compound & system & theory & remark & result \\
\hline
amorphous mixed oxide of indium, gallium and zinc in the atomic proportions 5:1:3 & In atom (bonded to 5 O; 2.83 Å from the defect) at interstitial H (charge +1; as a hydroxyl; nearest metals Zn at 2.3 Å, In at 2.6 Å, In at 2.7 Å, In at 2.8 Å and In at 2.9 Å) & LAK on r²SCAN geometries & such values missed their lab check, which had only other elements; a learned potential made the glass & quadrupole coupling constant C_Q of ¹¹⁵In -197 MHz \\
reaction CHCHCHCHCCHC* + O* → CHCCHCHCCHC* + OH* on the Ru(10$\bar{1}$1) surface & - & r²SCAN+rVV10//rev-vdW-DF2 & not checked against measurements & reaction energy with each species adsorbed separately 0.11 eV \\
Mo((CH3)3CN)2(N(CH3)2)2 adsorbed on Mo(110) precovered with 1.1 (CH3)3CN per nm² & in-plane cell area 1.75 nm² & rev-vdW-DF2 & an adsorbed state may be short-lived & shortest Mo(adsorbate)–Mo(surface) bond length 2.66 Å; shortest N–Mo bond length between adsorbate and surface 1.98 Å; d_C–C of the adsorbed species 1.54 Å; longest Mo-N bond length in the adsorbate 2.18 Å; longest C-N bond length in the adsorbate 1.49 Å \\
amorphous InGaZnO4 & O atom (bonded to 4 Zn; 3.64 Å from the defect) at interstitial H (charge +1; as a hydroxyl; nearest metals Zn at 2.3 Å, Zn at 2.5 Å, In at 2.5 Å, In at 2.6 Å and In at 2.8 Å) & HSE06 on r²SCAN geometries & such values missed their lab check; a learned potential made the glass & ¹⁷O quadrupole coupling C_Q (eQV_zz/h) -2.77 MHz \\
a regular Si atom (as a self-trapping site) near the interface of monoclinic HfO2(001) on amorphous SiO2 & 0.6 Å into the amorphous SiO2 from interface 1, at a site bonded to 4 O & HSE06 & one site in one model; the carrier is trapped on other atoms nearby & net spin magnetic moment in charge state +1 1 μB; max. Hirshfeld spin per atom (O, q = +1) 0.52 μB \\
CH$_3$O/Al$_3$Ti(110) adlayer system with Al termination & in-plane cell area 1.4 nm² & optB88-vdW//rev-vdW-DF2 & not checked against measurements; the surface itself rearranges; at best metastable in rev-vdW-DF2 & integral formation energy per adsorbate at 10.7 nm⁻² coverage, vs. CH$_4$(g), H$_2$O(g) and H$_2$(g) -0.27 eV \\
adsorbed Ta cluster of size n = 5 on an isolated MoS$_2$ monolayer with a 1/16 fraction of S vacancies in its top S plane & not reacted with the substrate & r²SCAN+rVV10 & this method missed its lab check; rests on an intact structure that is metastable against reacting with the surface; the flat form isn't level & energy of the heaped or upright form less the flat-lying form -0.76 eV \\
tetragonal (P42/nmc) phase of HfO$_2$ doped with Ca on 3.12% of cation sites, with 1.56% of the O sites vacant for charge compensation & epitaxial constraint: polar phase (111), biaxial strain -2%, orientation of lowest energy for this phase, 1 SQS, Hf$_{31}$CaO$_{63}$ & LDA & the same calculation in r2SCAN+rVV10 missed its lab check; the tetragonal cell is distorted, and is tetragonal only on average; functionals disagree widely & mean static relative permittivity at constant strain 31.3; out-of-plane static permittivity at fixed strain, fourfold axis about 55° from the film normal 35.2; lowest principal static dielectric constant at constant strain 17.2; median principal value of the static relative permittivity tensor, constant strain 31.4; largest eigenvalue of the static dielectric tensor at fixed strain 45.4 \\